First-principles data

BN (F-43m), C on N's site, charge -1, no free-carrier scattering, 1e20 defects/cm³ | r2SCAN + T-matrix and Boltzmann transport (remark: this method missed its lab check on dopants that give free carriers) | lattice thermal conductivity at 300 K with defect scattering from the mass difference only 808 W m-1 K-1
3C-SiC (F-43m), Au interstitial, charge state +1, free-carrier scattering neglected, defect concentration 1 × 10²⁰ cm⁻³ | r2SCAN + T-matrix and Boltzmann transport (remark: this method missed its lab check on dopants that give free carriers; the defect's scattering is probably a little low) | κ_L (300 K, massless defect, IFC perturbation only) 268 W m-1 K-1
wurtzite AlN (P63mc), H on N's site, charge -1, 1 unpaired electron, H relaxed off the site, like an interstitial beside a vacancy, no free-carrier scattering, averaged over directions | r2SCAN + T-matrix and Boltzmann transport (remark: this method missed its lab check on dopants that give free carriers; the defect's scattering is probably a little low; leaves out scattering by the defect's spin or reorientation; the change in the bonds probably reaches beyond the atoms calculated; rough, as it's largely extrapolated to long waves) | lattice part of the thermal conductivity at 300 K with 1 × 10²¹ defects per cm³ 30.4 W m-1 K-1
zinc blende GaP, Hf incorporated on the Ga sublattice, charge state +1, free-carrier scattering neglected, defect concentration 1 × 10²⁰ cm⁻³ | r2SCAN + T-matrix and Boltzmann transport (remark: this method missed its lab check on dopants that give free carriers; the defect's scattering is probably a little low) | k_L (T = 300 K, boundary scattering length 20 nm) 5.68 W m-1 K-1 | k_L (T = 300 K, boundary scattering length 100 nm) 10.9 W m-1 K-1 | k_L (T = 300 K, boundary scattering length 1000 nm) 18.0 W m-1 K-1
hexagonal GaN, Si interstitial, +4 charge state, excluding phonon scattering by free carriers, isotropic average | r2SCAN + T-matrix and Boltzmann transport (remark: this method missed its lab check on dopants that give free carriers; the defect's scattering is probably a little low) | lattice thermal conductivity at 300 K for a defect concentration of 1 × 10¹⁷ cm⁻³ 239 W m-1 K-1 | lattice thermal conductivity (LTC) with 1 × 10^18 defects/cm^3 at T = 300 K 228 W m-1 K-1 | κ_L at 300 K with 1 × 10¹⁹ defects/cm³ 169 W m-1 K-1 | lattice thermal conductivity (LTC) with 1 × 10^20 defects/cm^3 at T = 300 K 79.3 W m-1 K-1 | lattice part of the thermal conductivity at 300 K with 1 × 10²¹ defects per cm³ 32.4 W m-1 K-1
alpha-Al2O3 (R-3c), Cu interstitial, q = +1, defect density 1×10²⁰ cm⁻³, without phonon-carrier scattering, orientational average | r2SCAN + T-matrix and Boltzmann transport (remark: this method missed its lab check on dopants that give free carriers; the defect's scattering is probably a little low; rough, as an atom is too loosely held to be harmonic) | k_L (T = 300 K, boundary scattering length 20 nm) 11.0 W m-1 K-1 | k_L (T = 300 K, boundary scattering length 100 nm) 17.5 W m-1 K-1 | k_L (T = 300 K, boundary scattering length 1000 nm) 25.3 W m-1 K-1
GaInZnO4 (R3m), Li incorporated on the Ga sublattice, ordered structure, charge state -2, phonon-carrier scattering neglected, defect concentration 1×10²⁰ cm⁻³, directionally averaged | PBEsol (partly with r2SCAN force constants) + T-matrix and Boltzmann transport (remark: the same calculation in r2SCAN missed its lab check on dopants that give free carriers; the defect's scattering is probably a little low; the real, disordered material conducts heat much less well) | lattice thermal conductivity at 300 K with defect scattering from force-constant changes only 19.2 W m-1 K-1
β-Ga2O3, Cu incorporated on the Ga sublattice, octahedral Ga site, neutral, 2 unpaired electrons, averaged over directions | r2SCAN + T-matrix and Boltzmann transport (remark: this method missed its lab check; leaves out scattering by the defect's spin or reorientation) | lattice thermal conductivity at 300 K for a defect concentration of 1 × 10¹⁷ cm⁻³ 18.7 W m-1 K-1 | lattice thermal conductivity (LTC) with 1 × 10^18 defects/cm^3 at T = 300 K 18.7 W m-1 K-1 | κ_L at 300 K with 1 × 10¹⁹ defects/cm³ 18.7 W m-1 K-1 | lattice thermal conductivity (LTC) with 1 × 10^20 defects/cm^3 at T = 300 K 18.3 W m-1 K-1 | lattice part of the thermal conductivity at 300 K with 1 × 10²¹ defects per cm³ 15.5 W m-1 K-1
C (Fd-3m), N interstitial, charge state +1, free-carrier scattering neglected, defect concentration 1 × 10²⁰ cm⁻³ | r2SCAN + T-matrix and Boltzmann transport (remark: this method missed its lab check on dopants that give free carriers) | κ_L (300 K, massless defect, IFC perturbation only) 490 W m-1 K-1
diamond cubic Si (Fd-3m), Ta on Si's site, charge -1, 2 unpaired electrons, no free-carrier scattering | HSE06 (partly with r2SCAN force constants) + T-matrix and Boltzmann transport (remark: the same calculation in r2SCAN missed its lab check on dopants that give free carriers; leaves out scattering by the defect's spin or reorientation; from a small supercell, whose images affect the defect strongly) | lattice thermal conductivity at 300 K for a defect concentration of 1 × 10¹⁷ cm⁻³ 171 W m-1 K-1 | lattice thermal conductivity (LTC) with 1 × 10^18 defects/cm^3 at T = 300 K 159 W m-1 K-1 | κ_L at 300 K with 1 × 10¹⁹ defects/cm³ 121 W m-1 K-1 | lattice thermal conductivity (LTC) with 1 × 10^20 defects/cm^3 at T = 300 K 54.9 W m-1 K-1
zinc blende BP (F-43m), C incorporated on the B sublattice, charge state q = 0, spin S = 1/2, defect density 1×10²⁰ cm⁻³ | HSE06 (partly with r2SCAN force constants) + T-matrix and Boltzmann transport (remark: the same calculation in r2SCAN missed its lab check; leaves out scattering by the defect's spin or reorientation; from a small supercell, whose images affect the defect strongly) | k_L (T = 300 K, boundary scattering length 20 nm) 34.0 W m-1 K-1 | k_L (T = 300 K, boundary scattering length 100 nm) 103 W m-1 K-1 | k_L (T = 300 K, boundary scattering length 1000 nm) 261 W m-1 K-1
zinc-blende GeSi (F-43m), In on Ge's site, ordered model, charge -1, no free-carrier scattering, 1e20 defects/cm³ | PBEsol (partly with r2SCAN force constants) + T-matrix and Boltzmann transport (remark: the same calculation in r2SCAN missed its lab check on dopants that give free carriers; the real, disordered material conducts heat much less well) | k_L (T = 300 K, boundary scattering length 20 nm) 7.66 W m-1 K-1 | k_L (T = 300 K, boundary scattering length 100 nm) 16.0 W m-1 K-1 | k_L (T = 300 K, boundary scattering length 1000 nm) 30.1 W m-1 K-1